DFT results

When the (001) orthorhombic antiperovskite Ba3SiO surface (film thickness 14.8 Å) is calculated with SG4 (remark: doubtful: it includes the strain energy of another functional's geometry), the surface energy is 0.47 J/m2.

When the (010) Cu2SiSe3 surface (Cc, monoclinic) (film thickness 11.6 Å) is calculated with PBEsol+U (remark: doubtful: it includes the strain energy of another functional's geometry), the surface energy is 0.46 J/m2.

When the (100) TlSe-type In0.5Ga0.5Te surface (I4/mcm, tetragonal) (film thickness 16.5 Å) is calculated with r2SCAN, the surface energy is 0.17 J/m2.

When the (100) sodium zinc arsenate surface (I-4, tetragonal) (film thickness 10.2 Å) is calculated with PBEsol, the surface energy is 0.57 J/m2.

We ran r²SCAN+SOC on the (010) NbTi5C6 surface (C2/m, monoclinic) (film thickness 4.6 Å) (remark: doubtful: it includes the strain energy of another functional's geometry) and found that its surface energy is 3.89 J/m2.

When the (100) Ba3Pt7Ga2 surface (C2/m, monoclinic) (film thickness 9.2 Å) is calculated with r2SCAN, the surface energy is 1.03 J/m2.

We ran r2SCAN on the (100) ordered Cd0.2Zn0.8S surface (Imm2, orthorhombic) (film thickness 7.7 Å) and found that its surface energy is 0.50 J/m2.

We ran r²SCAN+D3(BJ) on the (10-10) In2AlN3 surface (P-3m1, trigonal) (film thickness 13.6 Å) and found that its surface energy is 2.55 J/m2.